Computed values

| formula | space group | case | theory | heat of solution of Se on C's site [eV] | heat of solution of Se on C's site at saturation [eV] | change of volume by one atom of Se on C's site [Å³] |
|---|---|---|---|---|---|---|
| HfTa2C2 | Immm | dilute solid solution of selenium | r²SCAN | 2.18 | 4.65 | 13.2 |
| ZrAl4C4 | P-3m1 | dilute solid solution of selenium | r²SCAN | -0.84 | 0.67 | 13.1 |
| Ti5Si2C3 | R-3m | dilute solid solution of selenium | r²SCAN | 1.40 | 3.22 | 13.2 |
| titanium silicocarbide | P6_3/mmc | dilute solid solution of selenium | r²SCAN | 1.33 | 3.23 | 12.6 |
| Zr2AlC MAX phase | P63/mmc | dilute Se solute | r²SCAN | -0.92 | 2.21 | 12.5 |
| TaNb4C4 | I4/m | dilute solid solution of selenium | r²SCAN | 2.26 | 3.60 | 13.2 |
| Ta2V3C4 | C2/m | dilute solid solution of selenium | r²SCAN | 2.03 | 3.61 | 12.6 |
| Ti2SiC MAX phase | - | dilute solid solution of selenium | r²SCAN | 1.35 | 3.17 | 14.2 |